Simulation summary

Compound; Space group; Case; Method; Calculated band gap [eV]
In2 N4 Sc1 Y1; R3m, rhombohedral; +2% biaxial strain in the (0001) plane; r2SCAN; 1.5
Fe1 H1 Zr1; Pmma, orthorhombic; -; HISS; 0.0